We ran r²SCAN on Pb on Si's site at the perfect 60° dislocation in Si (Fd-3m) (Burgers vector 1/2⟨110⟩, line along ⟨110⟩, glide plane (111), core structure: glide set, with a 5/7 ring and its core atoms paired along the line, one defect per 15.4 Å of line) and found that its dNN(Pb), bulk, q = 0 is 2.58 Å, its q_Löwdin(Pb), bulk, defect charge 0 is 0.08 e and its defect-induced volume change upon relaxation in the bulk, charge 0 is 14.3 Å³.
We ran r²SCAN on Pb replacing Ti at the peak of the γ-surface path for a 1/3[-12-10] displacement on (10-10) in hexagonal Ti (titanium) (P63/mmc) (remark: this method probably overstates the magnetism) and found that its distance between lead and its closest atom, for Pb on the site nearest the fault plane is 2.84 Å and its nearest-neighbor distance of Pb far from the fault is 2.924 Å.